{"formula": "gaseous bis(tert-butylimido)bis(dimethylamido)tungsten (W(NtBu)2(NMe2)2)", "case": "W atom (bonded to 4 N), single molecule in vacuum", "xc": "r²SCAN+rVV10", "shortest W–N bond length [angstrom]": 1.77, "longest W–N bond [angstrom]": 1.97}